{"compound": "PtAuZn2", "space_group": "I4/mmm", "method": "r2SCAN", "Vzz(Pt) [×10²¹ V/m²]": 7.26, "ηQ(Pt)": 0.00, "Vzz(Au) [×10²¹ V/m²]": 17.1, "ηQ(Au)": 0.00, "abs(CQ) for Au [MHz]": 226, "Au NQR frequency ν_NQR (highest line) [MHz]": 113}